{"compound": "strontium phosphide SrP₄", "space_group": "P-1", "system": "Ca-on-Sr substitution, 1 in 6", "method": "DFT (r2SCAN)", "energy of substitution [eV]": 0.0}